Simulation summary

We ran DFT (r2SCAN) on Zn$_{4}$KSbAs$_{2}$ in P4/mmm, No. 123 and found that its net magnetic moment μ is 0.00 μB/atom.
We ran DFT (r2SCAN) on In$_{3}$Ni$_{2}$Li$_{3}$O$_{8}$ in F222, No. 22 and found that its net magnetic moment μ is 0.00 μB/atom.
We ran DFT-PBE on lead sulfide in R3m, No. 160 and found that its net magnetic moment μ is 0.00 μB/atom.
We ran DFT-PBE on Ga$_{7}$Ru$_{6}$Co$_{3}$ in P4/mmm, No. 123 and found that its net magnetic moment μ is 0.00 μB/atom.